| compound | system | method | distance from the sheet's mid-plane [Å] | Bader charge of Si [e] | magnetic moment in the PAW sphere of Si [μB] | shortest distance from the guest Si to the sheet's N [Å] | largest displacement of an atom of the sheet [Å] | net spin moment [μB] |
|---|---|---|---|---|---|---|---|---|
| one Si atom on free-standing monolayer h-BN with a four-atom hole (one N and its three neighbours) whose 6 rim atoms each carry one H | at its landing site | r2SCAN+rVV10 | 2.29 | 0.08 | 0.51 | 2.11 | 0.59 | 2 |